Simulation summary

crystal; space group; system; functional; remark; result
NiCo6Ir; P-6m2; Ir_{Co}^{0} (site 2 of 2), 24 atoms per supercell; DFT (r2SCAN); -; "D(E) averaged from about 0.4 eV below to about 0.4 eV above E_F 0.779 states/eV per atom; spin polarization P close to the Fermi level -48.76 %; M_tot per cell 35.18 μ_B; largest local spin magnetic moment μ_spin 1.966 μ_B"
SrCa3Zn8; P3m1; neutral Zn vacancy (site 1 of 4), 36-atom cell; HSE12; -; D(E) averaged from about 0.4 eV below to about 0.4 eV above E_F 0.378 states/eV per atom
BiHf18Si11; Amm2; -; OFR2; -; D(E) averaged from about 0.4 eV below to about 0.4 eV above E_F 0.626 states/eV per atom
SnZr6GeSi2; Amm2; -; TPSS; -; D(E) averaged from about 0.4 eV below to about 0.4 eV above E_F 0.739 states/eV per atom
PtCoFe14; Pm-3m; Pt_{Fe}^{0} (site 3 of 3), 32 atoms per supercell; N12; -; "D(E) averaged from about 0.4 eV below to about 0.4 eV above E_F 0.802 states/eV per atom; spin polarization P close to the Fermi level -24.58 %; M_tot per cell 73.62 μ_B; largest local spin magnetic moment μ_spin 2.612 μ_B"
Rh8AgW3; P1; distant pair; DFT (r2SCAN); doubtful: the average over energy may be far from the value at the Fermi level itself, and can even change the other way; D(E) averaged from about 0.4 eV below to about 0.4 eV above E_F 0.667 states/eV per atom
ZrAu6Ag; C2/m; neutral Zr vacancy, 32-atom cell; HISS; -; D(E) averaged from about 0.4 eV below to about 0.4 eV above E_F 0.314 states/eV per atom
Pt3Rh; P4/mmm; Pd_{Pt} (site 1 of 2), (001)-oriented, in-plane biaxial strain of +2.4%, 1 of 24 sites doped; DFT (r2SCAN); -; D(E) averaged from about 0.4 eV below to about 0.4 eV above E_F 1.557 states/eV per atom
Rh2SrP2; I4/mmm; V_{Sr}^{0}, 25 atoms per supercell; r2SCAN-L; -; D(E) averaged from about 0.4 eV below to about 0.4 eV above E_F 0.627 states/eV per atom
L12 Rh3Ti; -; Al_{Ti}, 1 in every 8 substituted; DFT (PBEsol); -; D(E) averaged from about 0.4 eV below to about 0.4 eV above E_F 0.887 states/eV per atom
BaMgAg; P4/nmm; neutral Ag vacancy, 24-atom cell; DFT (PBEsol); -; D(E) averaged from about 0.4 eV below to about 0.4 eV above E_F 0.792 states/eV per atom
PdLa2Si3; P6/mmm; -; DFT (PBEsol); -; D(E) averaged from about 0.4 eV below to about 0.4 eV above E_F 0.434 states/eV per atom
Pt2PdNi4; R3m; Al substituting for Ni (next to 9 Ni and 3 Pd), 25% Al; optB88-vdW; -; "D(E) averaged from about 0.4 eV below to about 0.4 eV above E_F 1.262 states/eV per atom; spin polarization P close to the Fermi level -32.36 %; M_tot per cell 1.842 μ_B; largest local spin magnetic moment μ_spin 0.658 μ_B"
ε-TiO; -; Ag_{Ti} (3-fold site), 1 in every 18 substituted; HSE03; -; D(E) averaged from about 0.4 eV below to about 0.4 eV above E_F 0.204 states/eV per atom
MoNb6TaC4; P3m1; V_{C}^{0} (site 2 of 4), 48 atoms per supercell; DFT (PBEsol); -; D(E) averaged from about 0.4 eV below to about 0.4 eV above E_F 0.540 states/eV per atom
Ir4YSr; F-43m; -; LDA (VWN); -; D(E) averaged from about 0.4 eV below to about 0.4 eV above E_F 0.795 states/eV per atom
La6P5S; C2/m; V_{P}^{0} (site 2 of 3), 36 atoms per supercell; DFT (r2SCAN); -; D(E) averaged from about 0.4 eV below to about 0.4 eV above E_F 0.328 states/eV per atom
L12 GaFe3; Pm-3m; Be_{Fe}, dopant: Be, 16.7%; WC; -; "D(E) averaged from about 0.4 eV below to about 0.4 eV above E_F 0.679 states/eV per atom; spin polarization P close to the Fermi level -42.77 %; M_tot per cell 9.987 μ_B; largest local spin magnetic moment μ_spin 2.024 μ_B"
MoSnSe4; Cm; V_{Se}^{0} (next to 2 Mo and 1 Sn), 36 atoms per supercell; DFT (r2SCAN); -; D(E) averaged from about 0.4 eV below to about 0.4 eV above E_F 0.390 states/eV per atom
V6AlGe; Pm-3; As substituting for Ge, 1 in 4; DFT (PBEsol); -; "D(E) averaged from about 0.4 eV below to about 0.4 eV above E_F 1.336 states/eV per atom; spin polarization P close to the Fermi level -3.27 %; M_tot per cell 2.528 μ_B; largest local spin magnetic moment μ_spin 0.084 μ_B"
(100) Cu2Ti surface; Cmcm; film thickness 15.7 Å; HISS; -; D(E) averaged from about 0.4 eV below to about 0.4 eV above E_F 0.535 states/eV per atom
W2B; I4/mcm; Fe_{W}, dopant: Fe, 25%; HISS; -; "D(E) averaged from about 0.4 eV below to about 0.4 eV above E_F 0.329 states/eV per atom; spin polarization P close to the Fermi level -4.82 %; M_tot per cell 2.777 μ_B; largest local spin magnetic moment μ_spin 3.170 μ_B"
AgAu4Pt; Cmc2_1; -; DFT (r2SCAN); -; D(E) averaged from about 0.4 eV below to about 0.4 eV above E_F 0.323 states/eV per atom
SnS; Amm2; Al_{Sn} (4-fold site), dopant: Al, 4.17%; optB88-vdW; -; D(E) averaged from about 0.4 eV below to about 0.4 eV above E_F 0.123 states/eV per atom